Calculated properties

1. PaPdCsTe₃ in P2₁/m, monoclinic: r2SCAN+rVV10 E_form -1.02 eV/atom